Computed values

DFT-r2SCAN run on orthorhombic ZnBeTe2 (No. 29) finished: formation energy = -0.51 eV/atom
PBE0 run on monoclinic AcZrNbO6 (No. 14) finished: formation energy = -3.38 eV/atom
DFT-r2SCAN run on trigonal MgSc5S6 (No. 164) finished: density = 3.45 g cm⁻³, E_compound − E_competing phases = 26 meV per atom, cohesive energy (E_coh) = 5.32 eV/atom, D(E_F) = 0.50 per eV per atom
DFT-r2SCAN run on hexagonal KLiBa2Ir2O9 (No. 194) finished: volume = 14.2 Å^3/atom
r2SCAN+rVV10 run on monoclinic Pb2Y3SbTe8 (No. 12) (remark: without LO-TO splitting) finished: highest optical phonon frequency at Γ = 175 1/cm
HSE06, with r2SCAN's spin-orbit correction run on rhombohedral Ag3Cd3Ga11Te20 (No. 146), light: sun, lifetime: 1, gap: HSE06, bands: semilocal finished: theoretical cell absorber E_g = 1.50 eV
DFT-r2SCAN run on tetragonal silver zinc tin sulfide(1 0 3) surface (No. 121) finished: γ_surf = 0.48 J m-2
DFT-r2SCAN run on rhombohedral Ag3Au3Ge10P12(10-10) surface (No. 160) (remark: may be polar) finished: γ_surf = 0.84 J m-2